zinc blende AlP (110) surface in F-43m, No. 216, 5.8 Å thin film | HSE06@PBE | ionization energy: 6.06 eV
SnGeO4 in Cmmm, (100) surface, 6.5 Å film | PBEsol | ionization energy: 8.18 eV
MgCdS2 (11-20) surface in P3m1, No. 156, 8.2 Å thin film | WC | ionization energy: 6.32 eV
ZrTiP2Cl2, Bi substituting for Ti in a sheet, 1/6 substitution | HSEsol (remark: doubtful) | ionization energy: 6.07 eV
HAlO2, sheet | PBEsol | ionization energy: 5.73 eV
Al2O3, (0001) film, ~9 Å thick, outermost Al replaced by Ga | PBE0@PBE | ionization energy: 8.10 eV
α-SnO in P4/nmm, No. 129, sheet, 2-layer-thick film | PBE+D3(BJ) | ionization energy: 4.52 eV; vs experiment: SnO (P4/nmm): ionisation energy 4.65 eV (film, p-type, measured in air, photoelectron spectroscopy in air)
HfSiO4 (010) surface in Cmmm, No. 65, 6.6 Å thin film | rSCAN | ionization energy: 7.67 eV
monoclinic ZrO2 (010) surface, 10.4 Å thin film | PBEsol | ionization energy: 3.60 eV
MgZn2S3, (010) film, about 12 Å thick ({110} on the underlying cubic axes) | PBE0@PBE | ionization energy: 7.17 eV
TiBrCl in P4/nmm, (100) surface, 6.9 Å film | PBE | ionization energy: 4.07 eV
Janus SnSSe, sheet, number of layers: 1 | r2SCAN (remark: doubtful) | ionization energy: 6.30 eV
Sn2ZnO3 (100) surface in C2/m, No. 12, 4.4 Å thin film | r2SCAN | ionization energy: 4.75 eV
scheelite CaWO4 (001) surface, 5.8 Å thin film | PBEsol | ionization energy: 7.37 eV
PtP2SnSe6 in C2, No. 5, sheet, number of layers: 1 | PBE | ionization energy: 5.15 eV
2H-WSSe, sheet, 2-layer-thick film | LDA (remark: doubtful) | ionization energy: 4.64 eV
LiBiO3 in R-3c, (11-20) surface, 5.4 Å film | PBE | ionization energy: 7.16 eV
Y2ScAlN4 (11-20) surface in R3m, No. 160, 8.1 Å thin film | LDA | ionization energy: 3.01 eV
chalcopyrite CuInS2 in I-42d, (110) surface, 5.9 Å film | revPBE | ionization energy: 5.22 eV; vs experiment: CuInS2 (I-42d): ionisation energy 5.05 eV
Bi4S3Se3, sheet | HSE06 | ionization energy: 5.84 eV
Zr2Se3S in Cm, No. 8, sheet, number of layers: 1 | r2SCAN (remark: doubtful) | ionization energy: 6.01 eV
BaCdPF in P4/nmm, (100) surface, 6.6 Å film | r²SCAN+D3(BJ) | ionization energy: 3.74 eV
pyrite-type RuS2 (001) surface in Pa-3, No. 205, 5.6 Å thin film | HSE06 | ionization energy: 5.69 eV
PdSbTe (001) surface in P213, No. 198, 6.6 Å thin film | LDA | ionization energy: 4.99 eV